compound, space group, case, functional, result
calcite-type AlBO₃, #167, -, DFT-HSE06, largest principal value of the lattice thermal conductivity tensor at 300 K (HSE06) 42.97 W/m·K
Sc₂Te₃, #167, temperature: 300, DFT-HSE06, "largest principal value of the lattice thermal conductivity tensor at 300 K (HSE06) 5.24 W/m·K; HSE06-BTE average κ_lat at 300 K with no isotope scattering 3.94 W/m·K; HSE06-BTE ratio of four-phonon to total scattering for heat-conducting modes at T = 300 K 8.3 %; κ-weighted median phonon MFP (HSE06, BTE, 300 K) 47.7 nm; a-axis lattice thermal conductivity at 300 K (BTE, HSE06) 3.19 W/m·K; κ_lat along the b axis at 300 K from the phonon Boltzmann equation in HSE06 3.19 W/m·K"
K2NiF4-type Ca₂SiO₄, -, -, DFT-HSE06, largest principal value of the lattice thermal conductivity tensor at 300 K (HSE06) 16.85 W/m·K
CNAS (Ca₃Al₃NbSi₂O₁₄), -, -, DFT-HSE06, largest principal value of the lattice thermal conductivity tensor at 300 K (HSE06) 1.90 W/m·K
dolomite-type CaSn(BO₃)₂, -, -, DFT-HSE06, largest principal value of the lattice thermal conductivity tensor at 300 K (HSE06) 12.66 W/m·K
GaSiO₃, #4, temperature: 300, DFT-HSE06, "largest principal value of the lattice thermal conductivity tensor at 300 K (HSE06) 4.26 W/m·K; HSE06-BTE average κ_lat at 300 K with no isotope scattering 3.59 W/m·K; HSE06-BTE ratio of four-phonon to total scattering for heat-conducting modes at T = 300 K 26.5 %; κ-weighted median phonon MFP (HSE06, BTE, 300 K) 30.8 nm; a-axis lattice thermal conductivity at 300 K (BTE, HSE06) 3.40 W/m·K; κ_lat along the b axis at 300 K from the phonon Boltzmann equation in HSE06 4.26 W/m·K"
MgAl2GeN4, Pmn21, temperature: 300, DFT-HSE06, "largest principal value of the lattice thermal conductivity tensor at 300 K (HSE06) 92.19 W/m·K; HSE06-BTE average κ_lat at 300 K with no isotope scattering 97.55 W/m·K; HSE06-BTE ratio of four-phonon to total scattering for heat-conducting modes at T = 300 K 1.6 %; κ-weighted median phonon MFP (HSE06, BTE, 300 K) 358.0 nm; a-axis lattice thermal conductivity at 300 K (BTE, HSE06) 92.19 W/m·K; κ_lat along the b axis at 300 K from the phonon Boltzmann equation in HSE06 84.43 W/m·K"
BaBe2Si2O7, Pmn21, -, DFT-HSE06, largest principal value of the lattice thermal conductivity tensor at 300 K (HSE06) 5.23 W/m·K
MgHfO₃, #161, -, DFT-HSE06, largest principal value of the lattice thermal conductivity tensor at 300 K (HSE06) 13.19 W/m·K
Ga₂SiTe, #122, -, DFT-HSE06, largest principal value of the lattice thermal conductivity tensor at 300 K (HSE06) 11.69 W/m·K